First-principles data

Compound & Space group & Case & Method & Remark & Mean electron mass [electron masses] & experimental value \\
\hline
Hf2SiGeO8 & Cmmm & - & DFT (PBEsol) & - & 0.40 & - \\
InGa$_{5}$Se$_{4}$S$_{2}$ & #8 & atomically thin sheet, number of layers: 1 & DFT (LDA) & - & 0.17 & - \\
ordered MoS$_{1.5}$Se$_{0.5}$ & #12 & - & PBE+D3(BJ) & doubtful & 0.57 & - \\
InSbSe$_{3}$ & #160 & - & PBE+D4 & - & 0.19 & - \\
Br1 Cl2 Cs2 I3 Mg2 & Pm, monoclinic & - & DFT (PBEsol) & - & 0.30 & - \\
TeMoO$_{6}$ & #99 & - & LAK & - & 0.33 & - \\
In$_{4}$AlGaP$_{2}$As$_{4}$ & #1 & - & DFT (PBEsol) & - & 0.03 & - \\
Al$_{4}$B$_{4}$N$_{4}$AsP$_{3}$ & #187 & - & mBJ & - & 0.16 & - \\
CaPbS2 & R-3m & - & DFT (LDA) & - & 0.25 & - \\
Bi$_{3}$SbSeTe$_{5}$ & #8 & - & r2SCAN+rVV10 & - & 0.14 & - \\
ordered Zr$_{0.5}$Ti$_{0.5}$NCl & #25 & - & DFT (PBE) & doubtful & 0.44 & - \\
4H-gallium(II) selenide & - & - & DFT (LDA) & - & 0.10 & GaSe (phase not stated): electron mass = 0.5 m_e (in the basal plane, indirect-gap conduction band minimum) \\
CaZn3F8 & Pm-3m & - & PBE+D3(BJ) & - & 0.44 & - \\
NaCl-type strontia & - & - & DFT (PBE) & - & 0.53 & electron mass = 0.77 m_e (polaron, Hall mobility) \\
ZrGeTe$_{4}$ & #36 & - & vdW-DF2 & doubtful: the gap is so narrow that the bands may be inverted & 0.29 & - \\
platinum(IV) sulfide & #164 & atomically thin sheet, number of layers: 4 & optB88-vdW & - & 0.36 & - \\